Calculated properties

Task: estimate the r²SCAN result for HfNbZnIn (P4mm).
Answer: near-Fermi-level density of states (DOS, window half-width ≈ 0.2 eV) 0.525 states/eV per atom and avg. Fermi velocity vF 4.153 10⁵ m/s

Task: estimate the WC result for ScPd2Sb (I4/mmm).
Answer: near-Fermi-level density of states (DOS, window half-width ≈ 0.2 eV) 0.226 states/eV per atom and avg. Fermi velocity vF 3.508 10⁵ m/s

Q: What does PBEsol+SOC give for TaW3 (P2/m)?
A: The near-Fermi-level density of states (DOS, window half-width ≈ 0.2 eV) is 0.337 states/eV per atom and the avg. Fermi velocity vF is 7.378 10⁵ m/s.

Q: What does GGA-PBEsol give for Cr2FeAl (Pmmm) (+2.4% biaxial strain in the (001) plane) (remark: doubtful)?
A: The near-Fermi-level density of states (DOS, window half-width ≈ 0.2 eV) is 0.869 states/eV per atom, the avg. Fermi velocity vF is 2.270 10⁵ m/s, the spin polarization P close to the Fermi level is -69.51 %, the maximum local spin moment is 1.454 μB, the energy relative to the unstrained structure is 14.92 meV atom⁻¹ and the ⟨σ∥⟩ (tension positive) is 8.230 GPa.